DFT results

According to r2SCAN meta-GGA, the francium cesium copper bromide Fr₂Cs₂CuBr₃ (space group Cmmm, No. 65) has a mean distance from Cs to its 6 nearest neighbours of 3.699 Å.

According to MACE-MPA-0 (machine-learned potential), the gadolinium scandium oxide GdScO₂ (space group R3̄m, No. 166) has an energy of formation of -2.95 eV/atom.

At the r2SCAN meta-GGA level, In7P2As3Sb2 (space group R3m) (-2.25% uniaxial strain along [1-100], other dimensions held) (remark: without LO-TO splitting) shows a top optical phonon of 321 cm-1.

According to SevenNet-l3i5 (machine-learned potential), the barium strontium bismuth sulfide BaSrBi₂S₅ (space group Cm, No. 8) has a volume of 30.0 Å³/atom.